Calculated properties

Q: What does HSE06 give for a neutral Al_Sb center (site 2 of 2) in ordered AlP0.6Sb0.4 (No. 160) (40-atom supercell) (remark: doubtful: the moment doesn't fit the electron count, so bands are partly filled on this k-mesh)?
A: The calculated E_gap (HOMO-LUMO) is 0.000 eV, the total spin magnetic moment of the cell is 0.503 μ_B and the highest spin moment of any atom is 0.049 μ_B.

Q: What does PBEsol give for Ga5AlAsSb5 (No. 25)?
A: The calculated E_gap (HOMO-LUMO) is 0.072 eV.

Q: What does r²SCAN+rVV10 give for a Bi_Te center (site 3 of 3) in ordered MoS0.5Te1.5 (No. 44) (Bi doping level: 16.7%)?
A: The calculated E_gap (HOMO-LUMO) is 0.000 eV.

Task: estimate the PBE0 result for N substituting for C (4-fold site) in rhombohedral Al4C3 (R-3m) (under -1.5% of biaxial strain in the (0001) plane, 1 in 12).
Answer: calculated E_gap (HOMO-LUMO) 0.000 eV

Task: estimate the GFN1-xTB (tight binding) result for a neutral Si-on-Ge antisite (next to 2 Ge and 2 Si) in Ge3Si (P-1) (32-atom cell).
Answer: calculated E_gap (HOMO-LUMO) 0.176 eV

Q: What does LDA give for a Ge_Tl center in antiperovskite Y3TlC (No. 221) (1/8 substitution)?
A: The calculated E_gap (HOMO-LUMO) is 0.000 eV.

Q: What does PBEsol give for a neutral Al vacancy (site 3 of 6) in InAl6P7 (Cm) (42-atom cell)?
A: The calculated E_gap (HOMO-LUMO) is 0.000 eV.

Task: estimate the r²SCAN+rVV10 result for Bi substituting for Te in Mo2SSe2Te (P3m1) (under +1.6% of biaxial strain in the (0001) plane, 1 in 4).
Answer: calculated E_gap (HOMO-LUMO) 0.000 eV

Task: estimate the PBE result for a neutral F_i center in ordered Ge0.875Si0.125 (No. 156) (32-atom supercell).
Answer: calculated E_gap (HOMO-LUMO) 0.000 eV

Task: estimate the GFN1-xTB (tight binding) result for ordered Ge0.375Si0.625 (No. 6).
Answer: calculated E_gap (HOMO-LUMO) 0.189 eV

Task: estimate the HSEsol result for a Sn_Sb center (next to 1 Al and 3 In) in In2Al3Sb2As3 (No. 8) (1/6 substitution).
Answer: calculated E_gap (HOMO-LUMO) 0.000 eV

Task: estimate the HSE06@PBE result for a Ru_P center in Li2TaPO6 (No. 146) (1/4 substitution).
Answer: calculated E_gap (HOMO-LUMO) 2.395 eV

Task: estimate the LDA result for a neutral W_Te center (site 1 of 3) in WMoSTe3 (No. 164) (36-atom supercell).
Answer: calculated E_gap (HOMO-LUMO) 0.000 eV

Task: estimate the LDA result for a Cd_Ga center (site 1 of 3) in In2Ga3AlAs6 (No. 6) (1/6 substitution).
Answer: calculated E_gap (HOMO-LUMO) 0.000 eV

Task: estimate the optB88-vdW result for TiSn3S7Se (No. 156).
Answer: calculated E_gap (HOMO-LUMO) 0.111 eV

Task: estimate the GFN1-xTB (tight binding) result for Pb substituting for B (site 3 of 3) in GaB5As6 (Pmm2) (1 in 10).
Answer: calculated E_gap (HOMO-LUMO) 0.000 eV

Q: What does r2SCAN give for a neutral V_C center (site 1 of 3) in Ge2SiC3 (No. 8) (36-atom supercell)?
A: The calculated E_gap (HOMO-LUMO) is 0.000 eV.

Task: estimate the LDA result for a neutral V_Te center (site 2 of 3) in a sheet of GeSc2SeTe3 (28-atom supercell).
Answer: calculated E_gap (HOMO-LUMO) 0.000 eV

Q: What does HSE06 give for a neutral Ru vacancy in marcasite-type RuP2 (Pnnm) (24-atom cell)?
A: The calculated E_gap (HOMO-LUMO) is 0.048 eV.

Task: estimate the LDA result for a neutral Sb_Bi center (next to 4 Se and 2 Te) in BiSbSeTe2 (No. 1) (30-atom supercell).
Answer: calculated E_gap (HOMO-LUMO) 0.105 eV

Task: estimate the HSE06 result for a neutral Ga_Se center in a sheet of GaSe (32-atom supercell).
Answer: calculated E_gap (HOMO-LUMO) 0.968 eV, total spin magnetic moment of the cell 1 μ_B and highest spin moment of any atom 0.168 μ_B

Q: What does HSEsol give for MnNiTi2O6 (No. 146)?
A: The calculated E_gap (HOMO-LUMO) is 2.527 eV and the highest spin moment of any atom is 4.055 μ_B.

Q: What does rVV10 give for a neutral Te-on-W antisite in WMoS2Te2 (P-6m2) (24-atom cell)?
A: The calculated E_gap (HOMO-LUMO) is 0.000 eV.

Q: What does PBEsol give for a Pb_Ga center (next to 2 P and 2 Sb) in Ga3PAsSb (No. 44) (Pb doping level: 6.67%)?
A: The calculated E_gap (HOMO-LUMO) is 0.000 eV.

Task: estimate the HSE06@PBE result for Al substituting for Ge (next to 2 S and 1 Se) in Ge2SSe (P21/m) (1 in 16).
Answer: calculated E_gap (HOMO-LUMO) 0.647 eV, total spin magnetic moment of the cell 0.999 μ_B and highest spin moment of any atom 0.145 μ_B

Q: What does r²SCAN+D3(BJ)-ATM give for a neutral Ga_Te center (site 1 of 2) in InGa3Te2Se2 (No. 156) (32-atom supercell) (remark: doubtful: the moment doesn't fit the electron count, so bands are partly filled on this k-mesh)?
A: The calculated E_gap (HOMO-LUMO) is 0.000 eV.

Q: What does PBE give for an O_Ge center in zinc-blende Si0.5Ge0.5 (1/16 substitution)?
A: The calculated E_gap (HOMO-LUMO) is 0.172 eV.

Q: What does HSE06@PBE give for a Ga_C center in LiC (No. 71) (1/16 substitution)?
A: The calculated E_gap (HOMO-LUMO) is 1.445 eV, the total spin magnetic moment of the cell is 1 μ_B and the highest spin moment of any atom is 0.186 μ_B.

Q: What does HSE03 give for GaBSb2 (No. 115) (remark: doubtful: the step to a band edge, which was taken from another method's bands, may not hold here)?
A: The calculated E_gap (HOMO-LUMO) is 0.000 eV.

Q: What does HSE03 give for In substituting for Sn (next to 4 Sn) in Sn2SiGe3 (P3m1) (1 in 12)?
A: The calculated E_gap (HOMO-LUMO) is 0.000 eV.

Task: estimate the B3LYP result for a N_O center (next to 4 Zn) in ordered Mg0.25Zn0.75O (No. 115) (1/16 substitution).
Answer: calculated E_gap (HOMO-LUMO) 0.000 eV

Q: What does MS2 give for Al substituting for Sn in SnSe (I4/mmm) (under +0.75% of biaxial strain in the (001) plane, 25% Al)?
A: The calculated E_gap (HOMO-LUMO) is 0.000 eV.